Computed values

Q: What does r²SCAN give for LaMn deposited on amorphous SiO2 (remark: a learned potential made the glass)?
A: The effective work function is 3.15 eV, the work function of the parted electrode is 2.63 eV and the unrelaxed work of separation is 2.01 J/m².

Task: estimate the r²SCAN result for Pt on amorphous HfO2 (remark: a learned potential made the glass; this method failed a lab check: effective work function on HfO₂).
Answer: effective work function 5.09 eV

Task: estimate the r²SCAN result for Ba3Sn deposited on amorphous SiO2 (remark: a learned potential made the glass).
Answer: effective work function 2.67 eV and work function of the parted electrode 2.28 eV

Task: estimate the r²SCAN result for BaHf deposited on amorphous ZrO2 (remark: a learned potential made the glass; this method failed a lab check: effective work function on HfO₂).
Answer: effective work function 3.53 eV

Q: What does r²SCAN give for Mg3Au deposited on amorphous Al2O3 (remark: a learned potential made the glass; this method failed a lab check: effective work function on HfO₂)?
A: The effective work function is 3.43 eV.

Q: What does r²SCAN give for Ca deposited on amorphous ZrO2 (remark: a learned potential made the glass; this method failed a lab check: effective work function on HfO₂)?
A: The effective work function is 3.55 eV.

Q: What does r²SCAN give for Mg3Ba deposited on amorphous HfO2 (remark: a learned potential made the glass; this method failed a lab check: effective work function on HfO₂)?
A: The effective work function is 3.19 eV.

Q: What does r²SCAN give for AlPt deposited on amorphous HfSiO4 (remark: a learned potential made the glass; this method failed a lab check: effective work function on HfO₂)?
A: The effective work function is 4.41 eV.

Q: What does r²SCAN give for Mg3Ca deposited on amorphous Al2O3 (remark: a learned potential made the glass; this method failed a lab check: effective work function on HfO₂)?
A: The effective work function is 3.33 eV.